DFT results

[DFT-PBE] CsTl2VS4 (space group Ama2): magnetic moment = 0.00 μB per atom